First-principles data

Crystal, Symmetry, Functional, Result
K3Nd2ErO6, C2/m, DFT-r2SCAN, conduction-band effective mass 0.72 m_0
C17H16O3, P21, r2SCAN+rVV10, closest C–H contact distance 1.08 Å; closest C–O contact distance 1.24 Å; distance between nearest carbon atoms 1.35 Å
La2FeAlO6, R-3, r2SCAN+U, paramagnetic Curie temperature θp -67 K
Sc4IrPt5, C2/m, DFT-r2SCAN, real part of the dielectric function at 633 nm -4.1; imaginary permittivity ε″ at 633 nm 19
TiNi14Zn, P4/mmm, DFT-r2SCAN, ⟨V_Bader⟩(Ti) 8.8 Å^3; ⟨V_Bader⟩(Ni) 11.1 Å^3; ⟨V_Bader⟩(Zn) 10.4 Å^3
Y6Mg23Au, Fm-3m, DFT-r2SCAN, closest Y–Au contact distance 2.88 Å; distance between nearest magnesium atoms 2.93 Å
mercury(II) sulfide, Pmn2_1, r2SCAN+rVV10, closest Hg–S contact distance 2.43 Å
Ba2Zn3Sn, Fmmm, DFT-r2SCAN, worst-axis resistivity scaling figure of merit ρ0 × λ 63.7 ×10⁻¹⁶ Ω m²
LaNi2SbAs, P4/nmm, DFT-r2SCAN, DOS at the Fermi level (SOC included) 0.37 per eV per atom
AcAlH6, R-3m, DFT-HSE06, calculated direct gap Eg^dir 4.46 eV; calculated band gap with SOC 3.53 eV; calculated direct band gap with SOC 4.46 eV
Sr3Pa2ZrN6, C2/m, DFT-r2SCAN, color coordinate L* 51; a* coordinate in CIELAB color space -3; colour coordinate b* -5; chroma (C*ab) 6
LaCo6Ga12, R-3m, DFT-r2SCAN, calculated Eg 0.00 eV